Computed values

Ba2 O9 Sr1 Ti3 (space group Pmm2), +1% strain applied along the [100] axis by r2SCAN => E_strain 0.864 meV/atom, tension-positive uniaxial stress 2.357 GPa